First-principles data

Compound & Symmetry & Method & Result \\
\hline
intermetallic Ni$_{2}$Pd$_{3}$Pt & C2/m & r²SCAN & V$_{zz}$(Pt) 4.44 ×10²¹ V/m²; Pt-site field-gradient asymmetry parameter 0.90 \\
SrLaAuSe2S & Cmcm & r2SCAN+rVV10 & V$_{zz}$(Au) -7.57 ×10²¹ V/m²; Au-site field-gradient asymmetry parameter 0.90; absolute value of eQV_zz/h at the gold nucleus 100 MHz; highest nuclear quadrupole resonance frequency of gold 56.4 MHz \\
intermetallic NiPtAl & I4mm & r²SCAN & V$_{zz}$(Pt) 2.86 ×10²¹ V/m²; Pt-site field-gradient asymmetry parameter 0.00 \\
yttrium gold germanide YAu$_{2}$Ge$_{2}$ & I4/mmm & r²SCAN & V$_{zz}$(Y) -0.05 ×10²¹ V/m²; V$_{zz}$(Au) -8.90 ×10²¹ V/m²; Au-site field-gradient asymmetry parameter 0.00; absolute value of eQV_zz/h at the gold nucleus 118 MHz; highest nuclear quadrupole resonance frequency of gold 58.9 MHz \\
intermetallic CaIrIn$_{4}$ & Pmma & r²SCAN & V$_{zz}$(Ir) -1.21 ×10²¹ V/m²; Ir-site field-gradient asymmetry parameter 0.43 \\
rubidium potassium mercury arsenide Rb$_{2}$K$_{2}$HgAs$_{2}$ & R$\bar{3}$m & r2SCAN+rVV10 & V$_{zz}$(Hg) -69.5 ×10²¹ V/m²; Hg-site field-gradient asymmetry parameter 0.00; absolute value of eQV_zz/h at the mercury nucleus 651 MHz; highest nuclear quadrupole resonance frequency of mercury 325 MHz \\
skutterudite NdPt4Ge12 & - & r²SCAN & V$_{zz}$(Pt) 8.36 ×10²¹ V/m²; Pt-site field-gradient asymmetry parameter 0.00 \\
intermetallic SrAu$_{4}$Ga$_{4}$ & P4$_{2}$/nmc & r²SCAN & V$_{zz}$(Au) -11.7 ×10²¹ V/m²; Au-site field-gradient asymmetry parameter 0.28 \\
lead mercury bromide Pb$_{3}$HgBr$_{6}$ & P2$_{1}$/m & r2SCAN+rVV10 & V$_{zz}$(Hg) -1.28 ×10²¹ V/m²; Hg-site field-gradient asymmetry parameter 0.55; absolute value of eQV_zz/h at the mercury nucleus 12.0 MHz; highest nuclear quadrupole resonance frequency of mercury 6.28 MHz \\
intermetallic TiTaPt$_{2}$ & P4/mmm & r²SCAN & V$_{zz}$(Ta) -1.13 ×10²¹ V/m²; Ta-site field-gradient asymmetry parameter 0.20 \\
HgAg$_{4}$Ge$_{2}$S$_{7}$ & Cc & r²SCAN & V$_{zz}$(Hg) 30.7 ×10²¹ V/m²; Hg-site field-gradient asymmetry parameter 0.36; absolute value of eQV_zz/h at the mercury nucleus 287 MHz; highest nuclear quadrupole resonance frequency of mercury 147 MHz \\
Sr2Ir2Ga3 & C2/m & r²SCAN & V$_{zz}$(Ir) -27.5 ×10²¹ V/m²; Ir-site field-gradient asymmetry parameter 0.69 \\
CaCuAuSi2 & I-4m2 & r²SCAN & V$_{zz}$(Au) -4.51 ×10²¹ V/m²; Au-site field-gradient asymmetry parameter 0.00; absolute value of eQV_zz/h at the gold nucleus 59.6 MHz; highest nuclear quadrupole resonance frequency of gold 29.8 MHz \\
intermetallic Ca$_{2}$Au$_{4}$Zn$_{5}$ & Fmmm & r²SCAN & V$_{zz}$(Au) -14.6 ×10²¹ V/m²; Au-site field-gradient asymmetry parameter 0.19 \\
palladium gold phosphide Pd$_{7}$AuP$_{2}$ & I4/mmm & r²SCAN & V$_{zz}$(Au) 2.31 ×10²¹ V/m²; Au-site field-gradient asymmetry parameter 0.00; absolute value of eQV_zz/h at the gold nucleus 30.5 MHz; highest nuclear quadrupole resonance frequency of gold 15.3 MHz \\
intermetallic MgNiIrSn & I$\bar{4}$m2 & r²SCAN & V$_{zz}$(Ir) 6.86 ×10²¹ V/m²; Ir-site field-gradient asymmetry parameter 0.00; absolute value of eQV_zz/h at the iridium nucleus 135 MHz; highest nuclear quadrupole resonance frequency of iridium 67.6 MHz \\
RbIrP$_{2}$O$_{8}$ & R$\bar{3}$ & r²SCAN & V$_{zz}$(Ir) 14.1 ×10²¹ V/m²; Ir-site field-gradient asymmetry parameter 0.02 \\
pyrochlore iridate Y$_{2}$Ir$_{2}$O$_{7}$ & - & r²SCAN & V$_{zz}$(Ir) -10.5 ×10²¹ V/m²; Ir-site field-gradient asymmetry parameter 0.00; absolute value of eQV_zz/h at the iridium nucleus 207 MHz; highest nuclear quadrupole resonance frequency of iridium 104 MHz \\
intermetallic ScAgAu$_{2}$Zn$_{2}$ & P$\bar{3}$m1 & r²SCAN & V$_{zz}$(Au) 19.0 ×10²¹ V/m²; Au-site field-gradient asymmetry parameter 0.00; absolute value of eQV_zz/h at the gold nucleus 251 MHz; highest nuclear quadrupole resonance frequency of gold 125 MHz \\
Hf4IrCu & Cmmm & r²SCAN & V$_{zz}$(Ir) -8.06 ×10²¹ V/m²; Ir-site field-gradient asymmetry parameter 0.73; absolute value of eQV_zz/h at the iridium nucleus 159 MHz; highest nuclear quadrupole resonance frequency of iridium 86.3 MHz \\
In$_{2}$Cd$_{2}$PtIrLi$_{2}$ & P$\bar{4}$m2 & r²SCAN & V$_{zz}$(Ir) -1.23 ×10²¹ V/m²; Ir-site field-gradient asymmetry parameter 0.00; absolute value of eQV_zz/h at the iridium nucleus 24.3 MHz; highest nuclear quadrupole resonance frequency of iridium 12.2 MHz; V$_{zz}$(Pt) 2.32 ×10²¹ V/m²; Pt-site field-gradient asymmetry parameter 0.00 \\
calcium magnesium iridium germanide CaMgIrGe$_{2}$ & I$\bar{4}$m2 & r²SCAN & V$_{zz}$(Ir) -2.47 ×10²¹ V/m²; Ir-site field-gradient asymmetry parameter 0.00; absolute value of eQV_zz/h at the iridium nucleus 48.8 MHz; highest nuclear quadrupole resonance frequency of iridium 24.4 MHz \\
Bi2AuF12 & P-1 & r2SCAN+rVV10 & V$_{zz}$(Au) -24.1 ×10²¹ V/m²; Au-site field-gradient asymmetry parameter 0.14 \\
Mg8Au6Al & R-3 & r²SCAN & V$_{zz}$(Au) -10.4 ×10²¹ V/m²; Au-site field-gradient asymmetry parameter 0.04; absolute value of eQV_zz/h at the gold nucleus 137 MHz; highest nuclear quadrupole resonance frequency of gold 68.5 MHz \\
Ca2HgAs2 & Cmc21 & r2SCAN+rVV10 & V$_{zz}$(Hg) 13.9 ×10²¹ V/m²; Hg-site field-gradient asymmetry parameter 0.48; absolute value of eQV_zz/h at the mercury nucleus 130 MHz; highest nuclear quadrupole resonance frequency of mercury 67.4 MHz \\
intermetallic LaIrZn & Pnma & r²SCAN & V$_{zz}$(Ir) -21.3 ×10²¹ V/m²; Ir-site field-gradient asymmetry parameter 0.78 \\
sodium copper gold bromide Na$_{2}$CuAuBr$_{6}$ & P1 & r2SCAN+rVV10 & V$_{zz}$(Au) -2.71 ×10²¹ V/m²; Au-site field-gradient asymmetry parameter 0.81 \\
intermetallic Y$_{2}$PdAu & P2$_{1}$/m & r²SCAN & V$_{zz}$(Au) -16.8 ×10²¹ V/m²; Au-site field-gradient asymmetry parameter 0.73 \\
SrPtGe2 & R-3m & r²SCAN & V$_{zz}$(Ge) 0.50 ×10²¹ V/m²; absolute value of eQV_zz/h at the germanium nucleus 2.36 MHz; highest nuclear quadrupole resonance frequency of germanium 0.393 MHz \\
intermetallic Y$_{3}$Ni$_{2}$AuIn$_{3}$ & P$\bar{6}$2m & r²SCAN & V$_{zz}$(Au) 13.3 ×10²¹ V/m²; Au-site field-gradient asymmetry parameter 0.00; absolute value of eQV_zz/h at the gold nucleus 176 MHz; highest nuclear quadrupole resonance frequency of gold 88.1 MHz \\
titanium iridium germanide TiIrGe & Pnma & r²SCAN & V$_{zz}$(Ir) -6.08 ×10²¹ V/m²; Ir-site field-gradient asymmetry parameter 0.61 \\
yttrium platinum telluride Y$_{5}$PtTe$_{4}$ & I4/mmm & r2SCAN+rVV10 & V$_{zz}$(Pt) 41.5 ×10²¹ V/m²; Pt-site field-gradient asymmetry parameter 0.00 \\